Compound, Symmetry, Method, Result
Cd3Te2S, "Cmc21, #36", G0W0 from r2SCAN (with r2SCAN's spin-orbit coupling added), "calculated direct bandgap E_g,dir (G0W0 with SOC) 1.74 eV; calculated difference between the direct and fundamental band gaps (G0W0+SOC) 0.00 eV"
Co3GeSi5, "Imm2, #44", r²SCAN, total magnetic moment per atom 0.00 μB per atom